r2SCAN meta-GGA gives rhombohedral B2S6SnTi [R-3] (+1% (0001) biaxial strain, out-of-plane dimension fixed) a theoretical band-gap energy of 0.5 eV.

r2SCAN0 gives orthorhombic Al5As3Sb2 [Imm2] (+3% (001) biaxial strain, out-of-plane dimension fixed) a theoretical band-gap energy of 2.4 eV.

rVV10 predicts that tetragonal F2O [I41/amd] (pressure: 1 GPa) has a theoretical band-gap energy of 2.3 eV.

Measurements on SiZr2 (I4/mcm) find a band gap of 0 eV (tetragonal, metallic, no gap). HISS predicts that tetragonal SiZr2 [I4/mcm] has a theoretical band-gap energy of 0.0 eV.

SOGGA predicts that rhombohedral Ba3O9Sc4 [R-3] ((11-20) biaxial strain, ε = +3%) has a theoretical band-gap energy of 3.3 eV.

In experiments on unstrained Mn3Ge (phase not stated), the band gap is 0 eV (a metal, no gap). HISS predicts that hexagonal Mn3Ge [P63/mmc] (+2.4% biaxial strain in the (0001) plane) has a theoretical band-gap energy of 0.0 eV.

r2SCAN meta-GGA gives rhombohedral Cd2MgO4Sn [R3m] (constrained to the MgCd2ZnO4 lattice) a theoretical band-gap energy of 0.0 eV.

HSE06 hybrid DFT gives CsGaSbH [P3m1] a theoretical band-gap energy of 1.2 eV.

HISS gives monoclinic CdIrSr2 [Cm] a theoretical band-gap energy of 0.0 eV.

PBEsol+DMFT predicts that Ti3Ga2 [R-3m] has a theoretical band-gap energy of 0.0 eV.

HSEsol predicts that monoclinic Al7Sn3 [C2/m] has a theoretical band-gap energy of 0.0 eV.

r2SCAN meta-GGA predicts that Cu2In2STe3 [C2] has a theoretical band-gap energy of 0.4 eV.